First-principles data

compound	space group	theory	E_f [eV atom⁻¹]
Ba12Au6Sn	Im-3	DFT (r2SCAN)	-0.61
Sr2CoRhIn4	Amm2	DFT (r2SCAN)	-0.40
CuAg2Zn5	I4/mmm	DFT (r2SCAN)	-0.04
Co4NiPt4	I4/mmm	DFT (r2SCAN)	-0.08
Li2Pb3ZrSe6	C2/m	r²SCAN+rVV10	-1.06
Zn15In	P-6m2	DFT (r2SCAN)	0.04
SrLa2Pd2	P4/mbm	DFT (r2SCAN)	-0.59
YSc2Ru2	P4/mbm	DFT (r2SCAN)	-0.39
Ti5NbGa4	P4/mmm	DFT (r2SCAN)	-0.39
Ca2MgNi2	C2/c	DFT (r2SCAN)	-0.09
VNi2Ru	P4/mmm	DFT (r2SCAN)	-0.21
Li2CaNiF6	R3	r²SCAN+U	-3.19